Computed values

When the band of the O-C stretch of CH3 bonded to O (mixed with the Hf-O stretch of O bonded to C and Hf; the highest in wavenumber of 3 such; one mode per cell) at the reacting site after the step O-H* + Hf(OMe)4 → O-Hf(OMe)3* + MeOH on (101)-oriented alpha-cristobalite SiO2 with 4.9 Q3 Si-OH surface sites per nm² (supercell cross-section 1.6 nm²) is calculated with PBEsol (remark: not checked against measurements; the product may have lower forms; rough, from few k-points), the in-plane infrared intensity Ix + Iy per cell is 150 km/mol. When the band of the antisymmetric Ge-Si stretch of Si bonded to two Cl and two Ge (one mode per cell) at the reacting site after the step SiCl2(g) → SiCl2* (at the two atoms of one dimer (bare Ge and bare Ge)) on otherwise H-covered Si(001)-2×1 (2.4 nm² cell) is calculated with PBEsol (remark: not checked against measurements; the product may have lower forms; rough, from few k-points), the in-plane infrared intensity Ix + Iy per cell is 3.1 km/mol.